First-principles data

Q: What does r²SCAN give for Rb2MoI4Br2 [I4/mmm, No. 139] (remark: without LO-TO splitting)?
A: The ω_max(Γ) is 238 cm⁻¹.